DFT results

| formula | system | method | r(Ru···O) of the scissile bond in the transition structure [Å] | ν‡ (magnitude of the imaginary frequency, fixed slab) [cm^-1] | net charge on the adsorbate at the saddle point (Bader partitioning) [e] | ΔZPE‡ (forward) [eV] |
|---|---|---|---|---|---|---|
| the reaction Ru(acac)2(CO)2* → Ru(acac)(CO)2* + acac* on Ru(0001) precovered with 5.0 CH3 per nm² | 1.59 nm² cell, acac: acetylacetonate | rev-vdW-DF2 | 2.82 | 82 | -1.37 | -0.05 |